DFT results

Formula, Space group, Case, Theory, Remark, Result
Pt, Fm-3m, "P migration by the interstitial mechanism, under 1 bar of P2, as if the solution stayed dilute and no compound formed", PBEsol + harmonic transition-state theory on rescaled r2SCAN geometries and vibrations, "not checked against measurements; run without spin, though r2SCAN would give the crystal moments; the small cell strains the saddle, raising its energy; beyond the dilute limit, so only a formal value", log10 of the permeability in atoms/(m s) (100 °C) 5.2
cleavage of the Si–O bond in Si(OH)3-OH by OH⁻ in aqueous solution, -, "1 additional explicit water molecule(s), etchant 1 mol/L, associative pathway", r2SCAN-D4/SMD//B3LYP-D4, this method missed its lab check; with so few waters the barrier may be far off, "Gibbs energy barrier at 25 °C (largest rise from the reactants or any minimum reached first) 49.1 kJ/mol; log10 of the Eyring rate per bond in s⁻¹ (25 °C, 1 mol/L of etchant) 4.2"
SrO termination of the clean tetragonal SrTiO3(001) surface, -, "etch step SOCl2(g) → Cl (on 4 Sr) + SOCl (on 1 O and 3 Sr), with the surface's Ti-O, Sr-O, Sr-O and Sr-O parted (SOCl2 breaking its S-Cl bond), lateral cell area of 1.21 nm²", HSE06-D3(BJ)//r2SCAN+rVV10, not checked against measurements, reaction energy (from the separated reactants to the product) -5.27 eV
a free-standing (101) film of 6 cation layers cut from tetragonal (P42/nmc) Hf0.5Zr0.5O2, -, "indexed on a 3.6 × 3.6 × 5.2 Å cell, Hf and Zr in alternate planes, with 2 H2O taken up on each face, doped with 1 Ti for Hf per 45 Å² cell, dopants in the outermost cation layer at the face with the higher vacuum level before doping", one-shot HSE06 on r2SCAN+rVV10 orbitals and geometries, not checked against measurements; sensitive to the arrangement of H; the k-mesh can miss a band edge, ionisation energy (face with the higher vacuum level before doping) 7.62 eV; ionisation energy (face with the lower vacuum level before doping) 7.42 eV; electron affinity (face with the higher vacuum level before doping) 2.11 eV; electron affinity (face with the lower vacuum level before doping) 1.91 eV; computed band gap (counting any surface states) 5.51 eV
the reaction SiH3CH3* → CH3* + SiH3* on Ni-terminated δ-Ni2Si(100) (axes b < a < c) precovered with 2.9 CH2CHCH2 per nm², -, 1.05 nm² cell, r2SCAN+rVV10//rev-vdW-DF2, "the same calculation in rev-vdW-DF2 missed its lab check on clean surfaces' barriers; the barrier may be too high, as the path starts above the reactants' lowest state; the layer rearranges into a higher form than its reference, and a lower one may exist; an earlier saddle may be higher", energy of the transition state relative to the gas-phase reactant -0.10 eV
wurtzite BeO, P63mc, "B on Be's site, charge -3, C1 symmetry, atom: the defect's B, with 1 O and 4 Be as neighbours", r2SCAN meta-GGA, -, "on-site force constant (stiffest axis, with all other atoms held) 48.8 eV/Å²; on-site force constant (middle axis, with all other atoms held) 19.0 eV/Å²; on-site force constant (softest axis, with all other atoms held) 11.2 eV/Å²"
zinc-blende GaP, "F-43m, no. 216", "substitutional molybdenum impurity at the gallium site, total magnetization (μB): 2 for q = +1, 1 for q = 0", HISS, this method missed its lab check, transition level above valence band (+1/0) 1.09 eV; transition level below conduction band (+1/0) 1.45 eV
ZrC, "Fm-3m, no. 225", fully relaxed (001)[110] shear deformation, RPBE, -, true shear stress (at 1.4% shear strain) 2.08 GPa; true shear stress (at 3.5% shear strain) 5.21 GPa; true shear stress (at 7% shear strain) 10.3 GPa; true shear stress (at 10.5% shear strain) 15.0 GPa; true shear stress (at 14% shear strain) 19.2 GPa; true shear stress (at 17.5% shear strain) 22.6 GPa